Q: What does r2SCAN, harmonic give for PtYGe in P-6m2, #187?
A: The lowest zone-center optical phonon frequency from r2SCAN (imaginary modes shown as negative) is 62 cm^-1, the maximum Γ-point phonon frequency ω_max (r²SCAN, no non-analytic term correction) is 211 cm^-1, the r2SCAN minimum phonon frequency ω_min over cell-doubling modes (< 0 if imaginary) is -52 cm^-1, the softest unstable phonon frequency calculated with the r2SCAN functional (negative, or 0 if there is none) is -52 cm^-1 and the phonon cutoff frequency from r2SCAN is 245 cm^-1.

Task: estimate the DFT-r2SCAN result for ZnTi in Fd-3m, #227.
Answer: maximum local magnetic moment 1.50 Bohr magnetons, saturation magnetization 0.72 T, absolute DOS spin polarization at EF 58 % and energy change from FM to the most stable non-FM ordering 174 meV per magnetic atom

Q: What does DFT-r2SCAN give for CrCuK2F6 in Fm-3m, #225?
A: The theoretical density is 3.77 g/cc, the energy above the lowest-energy combination of other phases is 45 meV atom⁻¹ and the cohesive energy is 4.19 eV/atom.

Task: estimate the r2SCAN+rVV10 result for NiNbSe3 in C2/m (remark: the magnetic order is undecided).
Answer: magnetic moment 0.0 μ_B/atom

Q: What does DFT-PBE give for Os3PrB2 in P6/mmm, #191?
A: The modulus of elasticity in shear is 120 GPa and the elastic modulus is 311 GPa.

Task: estimate the DFT-r2SCAN result for Sm4Cs2O7 in R32, #155 (remark: 4f moments left out).
Answer: magnetic moment 0.0 μ_B/atom

Task: estimate the r2SCAN+D4 result for cinnabar-type HgSe.
Answer: ΔEf -0.3 eV/atom
Experimentally, HgSe (α, F-43m) has a formation enthalpy of -60 kJ/mol, or -0.311 eV/atom (298.15 K, third-law evaluation, gas flow vapour pressure).

Q: What does DFT-PBE give for K2TiTeO6 in Fm-3m?
A: The magnetic moment is 0.0 μ_B/atom.